Calculated properties

TiO2 (space group P3221), +1.6% biaxial strain in the (0001) plane
functional: PW91
strain-induced change in total energy: 2.102 meV/atom
average in-plane stress (tensile positive): 1.058 GPa

Ba2TiSnO6 (space group No. 99), +2% biaxial strain in the (001) plane
functional: DFT-PBE
remark: doubtful
strain-induced change in total energy: 8.889 meV/atom

zinc-blende GaAs (space group F-43m), -0.75% biaxial strain in the (001) plane
functional: DFT-PBE
strain-induced change in total energy: 0.924 meV/atom
average in-plane stress (tensile positive): -0.822 GPa

beta-Mn2V2O7 (space group C2/m), +3% biaxial strain in the (100) plane
functional: PET-OMat-S (machine-learned potential)
strain-induced change in total energy: 8.014 meV/atom
average in-plane stress (tensile positive): 3.345 GPa

GaAlN2 (space group P3m1), +3% biaxial strain in the (0001) plane
functional: DFT-PBEsol
remark: doubtful
strain-induced change in total energy: 25.17 meV/atom

BiSbSe2Te (space group R3m), -1.5% biaxial strain in the (0001) plane
functional: r2SCAN+D3(BJ)
strain-induced change in total energy: 3.693 meV/atom
average in-plane stress (tensile positive): -1.322 GPa

Cs3KAg2Sb2 (space group No. 6), +3% biaxial strain in the (001) plane
functional: DFT-PBE
strain-induced change in total energy: 2.422 meV/atom
average in-plane stress (tensile positive): 0.309 GPa

ScCu2InO4 (space group No. 12), +3.6% biaxial strain in the (100) plane, other dimensions held
functional: SevenNet-0 (machine-learned potential)
strain-induced change in total energy: 25.53 meV/atom
average in-plane stress (tensile positive): 7.696 GPa